First-principles data

(110) AuSn surface in No. 123, 4.9 Å slab by DFT-r2SCAN (remark: doubtful) => density of states within about 0.2 eV of the Fermi energy 0.507 states/eV per atom
Al7P2As3Sb2 in R3m, neutral As vacancy (site 3 of 3), 56-atom cell by DSH (remark: doubtful) => net spin magnetic moment per cell 0.500 μ_B, largest single-site spin moment (m_max) 0.040 μ_B
(010) ordered AlP0.8Sb0.2 surface in No. 8, 4.0 Å slab by DFT-PBEsol => EA 3.83 eV
(110) TaW5Mo4 surface in No. 123, 4.5 Å slab by PET-OMAD-S (machine-learned potential) => surface formation energy 3.11 J/m²